First-principles data

## Zn6SSe3Te2 (P3m1), at 3 GPa
LDA (VWN) results
calculated Eg^dir: 0.231 eV

## Ge3Si (P3m1)
PW91 results
remark: doubtful: so small a gap may close between the k-points
calculated bandgap: 0.03 eV

## WTi4C5 (R-3m), -2.25% (0001) biaxial strain
LAK results
atomic volume: 10.0 A^3/atom

## HfWO5 (Pmn2_1)
TPSS results
electron band mass: 0.72 m0

## La3Si7 (Cmmm), on the lattice of La3Ge7
PBE+D3(BJ) results
density of states within about 0.2 eV of the Fermi energy: 0.555 states/eV per atom

## PtNi3GeSi3 (Pm), -1.2% (001) biaxial strain
DFT-PBE results
longest Si bond length in the first coordination shell: 2.701 angstrom
ε⊥ (normal to the (001) plane): 1.292 %

## V3In2N (P4132)
DFT-PBEsol results
atomic volume: 13.6 A^3/atom

## MgCdSe2 (P6_3mc), lattice parameters set to MgZnSe2 values
RPBE+D3 results
calculated bandgap: 1.75 eV

## manganese phosphorus trisulfide (C2/m), -1.5% (001) biaxial strain
rev-vdW-DF2 results
calculated bandgap: 0.87 eV
observed: unstrained MnPS3 (monoclinic, C2/m): optical gap 3.0 eV

## KCuH2O2 (Amm2), at 6 GPa
DFT-PBE results
unit cell dimension a: 3.460 angstrom
b-axis length: 3.676 angstrom
lattice parameter c: 10.07 angstrom
calculated density: 3.545 g/cm^3
mean nearest-neighbour (NN) spacing: 1.392 angstrom
average first-shell bond length around the Cu site: 2.011 angstrom

## CuPt-ordered InGaSb2, -2.4% (0001) biaxial strain
TPSS results
atomic volume: 31.5 A^3/atom

## Al2PAs (Cm)
MACE-MPA-0 (machine-learned potential) results
atomic volume: 21.9 A^3/atom

## InGa3As2Sb2 (Amm2), +4.5% biaxial strain in the (010) plane
DFT-r2SCAN results
atomic volume: 29.1 A^3/atom

## manganese monosulfide (P6_3/mmc), [11-20] axis strained by -2.4%, remaining dimensions unchanged
HSE03 results
total magnetic moment per atom: 0.00 μ_B/atom

## CuZrMoO6 (P4_2nm)
DFT-PBEsol results
calculated density: 5.601 g/cm^3
mean nearest-neighbour (NN) spacing: 1.942 angstrom
unit cell dimension a: 4.760 angstrom
lattice parameter c: 9.073 angstrom
mean distance d_avg of the 6 nearest atoms from the Mo site: 1.922 angstrom

## Li4NbO4 (I4/m)
MACE-MPA-0 (machine-learned potential) results
atomic volume: 11.0 A^3/atom